Within PBEsol, InAl5As3P3 (P3m1, No. 156) is found to have a minimum optical phonon frequency ω_min at the Γ point (imaginary modes negative) of 37.17 1/cm.
Within LDA, CaZn2As2 (P-3m1, No. 164) (-1% biaxial strain parallel to (0001)) (remark: doubtful) is found to have a conduction-band effective mass of 0.21 m0.
BaSrC2O6 (P21/m) was studied in PBEsol, where its volume equals 14.3 Å3/atom.
NbVW (P-3m1) was studied in HISS (remark: doubtful: it relaxed to a cell whose proportions differ from the given one's by over 8%), where its calculated energy band gap equals 0.00 eV.
PtCu2Zn3 (P4/mmm, No. 123) was studied in HSE06 (remark: without LO-TO splitting), where its top zone-centre optical mode equals 204 1/cm.
NaZnSb (P6_3mc, No. 186) was studied in PBEsol (remark: without LO-TO splitting), where its top zone-centre optical mode equals 194 1/cm.
Hf2ZrSeTe5 (P3m1) (at 8 GPa) was studied in r2SCAN+D3(BJ), where its unit cell dimension a equals 3.748 Å, its lattice parameter c equals 18.55 Å, its density ρ equals 8.571 g cm⁻³, its average nearest-neighbor distance equals 2.777 Å, its shortest bond length from Se to its first coordination sphere equals 2.626 Å and its d_max from Se to its first coordination shell equals 2.626 Å.
Within PBEsol, Au3Cu2In (P-6m2, No. 187) (with the lattice vectors of Au3Ag2In) is found to have a calculated energy band gap of 0.00 eV.
Within PBEsol, Ba2LaTaO6 (C2/m, No. 12) (-1% biaxial strain parallel to (001)) is found to have a minimum optical phonon frequency ω_min at the Γ point (imaginary modes negative) of 75.76 1/cm, a ⟨ε∞⟩ of 4.748 and an isotropically averaged refractive index n(λ → ∞) of 2.179.
In6P3AsSb2 (P3m1) was studied in PBEsol, where its heat of formation equals -0.11 eV per atom.
KSeO4 (P-1, No. 2) was studied in r²SCAN, where its highest Gamma-point phonon wavenumber of the calculated cell equals 962.7 1/cm.
SrTe (P6_3/mmc, No. 194) (+2.4% strain along the [11-20] axis, no transverse cell relaxation) was studied in PBEsol, where its E_strain equals 3.438 meV per atom and its σ (uniaxial, tension positive) equals 1.266 GPa.